We ran r²SCAN on SrAgIn (Imm2) and found that its real part of the dielectric function at 633 nm is -7.3 and its ε<sub>2</sub> at 633 nm is 21.